Calculated properties

| Crystal | Symmetry | Method | Result |
|---|---|---|---|
| cryolite (Na3AlF6) | - | HSEsol | high-frequency dielectric constant 1.82 |
| half-Heusler TiCoSb | F-43m | revPBE | bulk modulus 135 GPa |